Calculated properties

CuPt₄NiCo₄ (No. 8) (P = 4.5 GPa) was studied in DFT-r2SCAN, where its calculated electronic band gap equals 0.00 eV.
PdCsC₂N₂Br (No. 139) was studied in r2SCAN0, where its calculated electronic band gap equals 3.94 eV.